Calculated properties

LuSi (Cmcm, orthorhombic)
functional: PET-OMat-S (machine-learned potential)
volume: 20.3 Å^3/atom